Calculated properties

At the HSE06 ΔSCF level, an O atom (bonded to 1 Al at 1.71 Å and 1 Hf at 1.95 Å with an angle of 152°; 3.2 Å from the defect's centre; 0.4 Å into the amorphous HfO2 from the interface) at an O vacancy with added F (charge +1; 0.1 Å into the amorphous Al2O3 from the interface) in a stack of amorphous Al₂O₃ capped with amorphous HfO₂ (remark: atoms' shifts narrowly missed their lab check; one small model of the interface; includes a wider rearrangement of the stack; atoms move off their sites) shows a core-level O 1s binding-energy shift (relative to the mean line inside the amorphous HfO2 without the defect) of -0.55 eV.

At the r²SCAN ΔSCF on HSE06 geometries level, an O atom (bonded to 3 Al at 1.81 to 1.95 Å; 2.0 Å from the defect's centre; 3.0 Å into the amorphous Al2O3 from the interface) at an O vacancy (charge +2; 3.7 Å into the amorphous Al2O3 from the interface) in a stack of amorphous SiO₂ capped with amorphous Al₂O₃ (remark: atoms' shifts narrowly missed their lab check; one small model of the interface; includes a wider rearrangement of the stack) shows a core-level O 1s binding-energy shift (relative to the same atom without the defect) of 1.38 eV.

At the r²SCAN ΔSCF on HSE06 geometries level, an O atom (bonded to 2 Al at 1.76 to 1.78 Å and 1 Ga at 2.22 Å; 4.6 Å from the defect's centre; 1.0 Å into the amorphous Al2O3 from the interface) at an O vacancy (charge 0; 0.8 Å into the β-Ga2O3 from the interface) in a stack of amorphous-Al₂O₃/β-Ga₂O₃(-201) stack (remark: atoms' shifts narrowly missed their lab check; one small model of the interface; the glass has partly ordered; includes this model's interface dipole) shows a core-level O 1s binding-energy shift (relative to the mean line inside the β-Ga2O3 without the defect) of -0.15 eV.

According to HSE06 ΔSCF, an O atom (bonded to 2 Si at 1.65 to 1.66 Å with an angle of 160°; 2.7 Å from the defect's centre; 2.4 Å into the amorphous SiO2 from the Si0.75Ge0.25/SiO2 interface at the channel's upper face) at a Si dangling bond (backed by one Ge, one O and one Si) with added OH (charge 0; 0.2 Å into the amorphous SiO2 from the Si0.75Ge0.25/SiO2 interface at the channel's upper face) in a stack of HfO₂/SiO₂ on Si₀.₇₅Ge₀.₂₅(001) pseudomorphically strained to Si (remark: atoms' shifts narrowly missed their lab check; one small model of the interface; the alloy is an ordered stand-in) has a core-level O 1s binding-energy shift (relative to the mean line inside the amorphous SiO2 on the channel's upper face without the defect) of 0.31 eV.

According to HSE06 ΔSCF, an O atom (bonded to 1 Al at 1.87 Å, 1 Zn at 1.93 Å and 1 In at 2.11 Å; 2.1 Å from the defect's centre; 0.6 Å into the amorphous In3GaZn2O8 from the interface) at an In vacancy with added H (charge +1; spin moment 1 μB; 1.6 Å into the amorphous In3GaZn2O8 from the interface) in a stack of amorphous Al2O3 on amorphous In3GaZn2O8 (remark: atoms' shifts narrowly missed their lab check; one small model of the interface; the mean of any spin-split line; the passivant doesn't stay bonded at the defect) has a core-level O 1s binding-energy shift (relative to the same atom without the defect) of -0.29 eV.

At the LAK ΔSCF on r²SCAN geometries level, an O atom (neighbours Zn at 1.95 Å (which has 4 O), In at 2.18 Å (5 O), In at 2.20 Å (4 O), In at 2.20 Å (5 O); 2.47 Å from the defect) at interstitial H (charge -1; as H on metal; nearest metals In at 1.9 Å, In at 2.0 Å, Zn at 2.5 Å, In at 3.0 Å and In at 3.6 Å) in amorphous In-Ga-Zn oxide (In:Ga:Zn = 10:1:1) (remark: not checked against measurements; a learned potential made the glass; usually not the lowest form at this charge; without the cell's charged background, about 0.2 eV higher per unit of positive charge) shows a core-level O 1s binding-energy shift (relative to its element's mean in the defect-free film) of -0.29 eV.

At the HSE06 ΔSCF on r²SCAN geometries level, an O atom (neighbours Ga at 1.85 Å (which has 4 O), Ga at 1.90 Å (4 O), Ga at 1.92 Å (5 O); 3.09 Å from the defect) at an O vacancy holding one H (charge -1; as H on metal; the missing O was bonded to 3 Ga; nearest metals Ga at 1.8 Å, Ga at 1.8 Å, Ga at 2.6 Å, Ga at 3.4 Å and Ga at 3.5 Å) in amorphous In-Ga oxide (In:Ga = 1:5) (remark: not checked against measurements; a learned potential made the glass; metals trap two of the electrons, and in HSE06 such forms are almost never as stable as charge +1; includes a lasting rearrangement of the glass; without the cell's charged background, about 0.2 eV higher per unit of positive charge) shows a core-level O 1s binding-energy shift (relative to its element's mean in the defect-free film) of -0.13 eV.

At the HSE06 ΔSCF level, an O atom (bonded to 2 Si at 1.61 Å with an angle of 134°; 2.6 Å from the defect's centre; 1.3 Å into the amorphous SiO2 from the Si/SiO2 interface at the channel's upper face) at interstitial O (charge 0; 0.8 Å into the Si from the Si/SiO2 interface at the channel's upper face) in a stack of HfO₂/SiO₂ bilayer on (001) silicon (remark: atoms' shifts narrowly missed their lab check; one small model of the interface) shows a core-level O 1s binding-energy shift (relative to the mean line inside the amorphous SiO2 on the channel's upper face without the defect) of -0.35 eV.

According to r²SCAN ΔSCF, an O atom (bonded to 1 Si at 1.60 Å and 1 Ta at 1.88 Å with an angle of 176°; 3.1 Å from the defect's centre; 1.8 Å into the amorphous SiO2 from the electrode's outer plane) at O on N's site (in the electrode's outer plane) in a stack of amorphous SiO₂ film with TaN(001) top and bottom electrodes and 4.0 × 10¹⁴ cm⁻² of extra oxygen (remark: atoms' shifts narrowly missed their lab check; one small model of the interface; the shift's zero is unsure by a few tenths of an eV) has a core-level O 1s binding-energy shift (relative to the mean line 3 to 5.5 Å from the metal in the amorphous SiO2 without the defect) of -1.54 eV.

At the LAK ΔSCF on r²SCAN geometries level, an O atom (neighbours Ga at 1.84 Å (which has 4 O), Ga at 1.92 Å (4 O), In at 2.18 Å (5 O); 3.68 Å from the defect) at an O vacancy holding one H (charge +1; as H on metal; the missing O was bonded to 1 In and 2 Ga; nearest metals In at 1.6 Å, Ga at 1.9 Å, Ga at 3.2 Å, In at 3.2 Å and Ga at 3.3 Å) in a-In-Ga-O (cation ratio In:Ga = 2:1) (remark: not checked against measurements; a learned potential made the glass; includes a lasting rearrangement of the glass; without the cell's charged background, about 0.2 eV higher per unit of positive charge) shows a core-level O 1s binding-energy shift (relative to its element's mean in the defect-free film) of 0.49 eV.

According to r²SCAN ΔSCF, the (F_O + V_O) complex in cubic O₃Sc₂ (charge +1, atom: O with 4 Sc at 2.10 to 2.18 Å and 1 F at 2.71 Å, 2.6 Å from the defect) (remark: such values missed their lab check) has a core-level O 1s binding-energy shift (relative to the perfect crystal) of 0.34 eV, an initial-state part of the O 1s shift (relative to the perfect crystal) of 0.42 eV and a final-state (screening) part of the O 1s shift (relative to the perfect crystal) of -0.08 eV.

According to PBEsol ΔSCF on HSE06 geometries, an O atom (bonded to 3 Hf at 1.97 to 2.26 Å; 5.0 Å from the defect's centre; 2.0 Å into the monoclinic HfO2 from the interface) at a regular Si atom (as a self-trapping site) (charge -2; 1.4 Å into the amorphous SiO2 from the interface) in a stack of monoclinic HfO2(001) on amorphous SiO2 (remark: atoms' shifts narrowly missed their lab check; one small model of the interface; atoms move off their sites) has a core-level O 1s binding-energy shift (relative to the mean line inside the monoclinic HfO2 without the defect) of -1.16 eV, an initial-state part of the O 1s shift (relative to the mean line inside the monoclinic HfO2 without the defect) of -1.16 eV and a final-state (screening) part of the O 1s shift (relative to the mean line inside the monoclinic HfO2 without the defect) of 0.00 eV.

At the r²SCAN ΔSCF on HSE06 geometries level, an O atom (bonded to 4 Zr at 2.04 to 2.30 Å; 2.4 Å from the defect's centre; 6.0 Å into the amorphous ZrO2 from the other interface) at an O vacancy (charge +1; spin moment 1 μB; 5.7 Å into the amorphous ZrO2 from the interface) in a stack of amorphous ZrO2 on amorphous Al2O3 (remark: atoms' shifts narrowly missed their lab check; one small model of the interface; the mean of any spin-split line) shows a core-level O 1s binding-energy shift (relative to the mean line inside the amorphous ZrO2 without the defect) of 0.86 eV.

According to PBEsol ΔSCF on r²SCAN+rVV10 geometries, an O atom (in C5HF6O2; bonded to C, and to 2 Zn of the surface) of reacted hexafluoroacetylacetone (enol) (split into C5HF6O2 (on Zn) and H (on O)) on fluorinated wurtzite ZnO(10-10), with 11.9 F per nm² (coverage 0.75 per nm²) (remark: not checked against measurements; the surface is metastable, as it has a lower form; other products may be lower) has a core-level O 1s binding-energy shift (relative to O bonded to C in gaseous Hhfac) of -0.45 eV.

According to r²SCAN ΔSCF on r²SCAN+rVV10 geometries, an O atom (in Cl2OV; bonded to V) of the adsorbed product of the step N-H* + VOCl3 → N-VOCl2* + HCl on β-Si3N4(0001) with 6.0 NH2 and 6.0 NH per nm² (coverage 0.67 per nm²) (remark: not checked against measurements; the product may have lower forms; less sure, as electrons probably drifted into a level that the hole pulls down) has a core-level O 1s binding-energy shift (relative to O bonded to V in gaseous VOCl3) of -3.44 eV and a final-state (screening) part of the O 1s shift (relative to O bonded to V in gaseous VOCl3) of -1.50 eV.

At the PBEsol ΔSCF on r²SCAN+rVV10 geometries level, an O atom (in CO; bonded to C) of reacted Mo(CO)6 (split into C5MoO5 (on Ge and Si) and CO (on Si)) on clean, dimerized Si₀.₅Ge₀.₅(100) with p(2x2) dimer buckling (at a coverage of 0.82/nm²) (remark: not checked against measurements; one random arrangement of the alloy; other products may be lower; less sure, as electrons probably drifted into a level that the hole pulls down) shows a core-level O 1s binding-energy shift (relative to O bonded to C in gaseous hexacarbonylmolybdenum) of -1.69 eV.

At the HSE06 ΔSCF level, an O atom (bonded to 3 Zr at 2.06 to 2.13 Å; 2.6 Å from the defect's centre; 2.1 Å into the amorphous ZrO2 from the interface) at interstitial H (charge -1; 0.4 Å into the amorphous SiO2 from the interface) in a stack of amorphous SiO₂ capped with amorphous ZrO₂ (remark: atoms' shifts narrowly missed their lab check; one small model of the interface; includes a wider rearrangement of the stack) shows a core-level O 1s binding-energy shift (relative to the same atom without the defect) of -0.10 eV.

At the HSE06 ΔSCF on r²SCAN geometries level, an O atom (of a hydroxyl; neighbours In at 2.14 Å (which has 6 O), In at 2.16 Å (5 O); H at 0.991 Å; 0.99 Å from the defect) at interstitial H (charge -1; as a hydroxyl; nearest metals Ga at 2.4 Å, In at 2.4 Å, In at 2.5 Å, In at 2.7 Å and In at 3.5 Å) in amorphous In-Ga oxide (In:Ga = 3:1) (remark: a learned potential made the glass; metals trap two of the electrons, and in HSE06 such forms are almost never as stable as charge +1; includes a lasting rearrangement of the glass; without the cell's charged background, about 0.2 eV higher per unit of positive charge) shows a core-level O 1s binding-energy shift (relative to its element's mean in the defect-free film) of 1.07 eV.

At the PBEsol ΔSCF on r²SCAN geometries level, the (Ga_Ge + Sb_Ge) complex in rutile GeO₂ (charge 0, atom: O with 1 Ge at 1.87 Å, 1 Sb at 1.93 Å and 1 Ga at 1.96 Å, 1.9 Å from the defect) (remark: such values missed their lab check) shows a core-level O 1s binding-energy shift (relative to the perfect crystal) of -0.04 eV.

At the r²SCAN ΔSCF level, an O atom (neighbours In at 2.06 Å (which has 5 O), Zn at 2.10 Å (4 O), Zn at 2.15 Å (5 O), In at 2.29 Å (5 O); 2.8 Å from the defect) at an O vacancy (charge +2; the missing O was bonded to 2 In and 1 Zn; nearest metals Zn at 2.3 Å, In at 2.5 Å, In at 2.9 Å, Zn at 3.2 Å and In at 3.2 Å) in a-In-Zn-O (cation ratio In:Zn = 5:1) (remark: not checked against measurements; a learned potential made the glass; without the cell's charged background, about 0.2 eV higher per unit of positive charge) shows a core-level O 1s binding-energy shift (relative to its element's mean in the defect-free film) of 0.22 eV.

At the RPBE ΔSCF on r²SCAN+rVV10 geometries level, an O atom (bonded to 3 Co of the surface; one of 2 alike) of the adsorbed product of the step O2 → O* + O* (O2 dissociates at its O-O bond) on bare Co(0001) (coverage 1.19 per nm²) (remark: not checked against measurements; the product may have lower forms) shows a core-level O 1s binding-energy shift (relative to O bonded to 2 H in gaseous H2O, after adding the adsorbate-free surface's work function) of -5.74 eV.

According to PBEsol ΔSCF on HSE06 geometries, an O atom (bonded to 2 Si at 1.64 Å with an angle of 122°; 6.2 Å from the defect's centre; 3.8 Å into the amorphous SiO2 from the interface) at interstitial H (charge +1; 0.1 Å into the amorphous SiO2 from the interface) in a stack of N-incorporated SiO₂ on 4H-SiC(11-20) (remark: atoms' shifts narrowly missed their lab check; one small model of the interface) has a core-level O 1s binding-energy shift (relative to the same atom without the defect) of 0.32 eV, an initial-state part of the O 1s shift (relative to the same atom without the defect) of 0.31 eV and a final-state (screening) part of the O 1s shift (relative to the same atom without the defect) of 0.01 eV.

According to HSE06 ΔSCF on r²SCAN+rVV10 geometries, an O atom (in C4FeO4; bonded to C; one of 2 alike) of the adsorbed product of the step Fe(CO)5 → Fe(CO)4* + CO on OH-terminated m-HfO₂(-111) (terminal OH: 2.3 nm⁻², bridging OH: 2.3 nm⁻²) (at a coverage of 0.76/nm²) (remark: not checked against measurements; the product may have lower forms; less sure, as electrons probably drifted into a level that the hole pulls down) has a core-level O 1s binding-energy shift (relative to O bonded to C in gaseous Fe(CO)5, a mean over 5 such atoms) of -1.27 eV.

At the r²SCAN ΔSCF on r²SCAN+rVV10 geometries level, an O atom (in a molecule with no bond to the surface; bonded to C and Si; one of 2 alike) of intact adsorbed (3-aminopropyl)triethoxysilane on α-cristobalite SiO₂(101) with 4.9 Q³ silanols/nm² (at a coverage of 0.61/nm²) (remark: not checked against measurements) shows a core-level O 1s binding-energy shift (relative to O bonded to C and Si in gaseous APTES) of 0.16 eV.